VTeS [P2/m, monoclinic], AFM stacking of FM (010) layers by r2SCAN meta-GGA → net magnetization 0.02 μB per atom
PtPdNi2SiGe3 [Pm, monoclinic], under uniaxial strain of -0.8% in the [001] direction by DFT (PBEsol) → electronic density of states near the Fermi level (within about 0.2 eV) 0.314 states/eV per atom, E_strained − E_unstrained 0.363 meV per atom, uniaxial stress σ (positive in tension) -1.081 GPa
Hf4Pt3Au [Pm] by r2SCAN+rVV10 → electronic density of states near the Fermi level (within about 0.2 eV) 0.450 states/eV per atom
Tl2RuCl2Br4 [C2/m, monoclinic] by HSE06 hybrid DFT → max. atomic spin moment ms 1.623 Bohr magnetons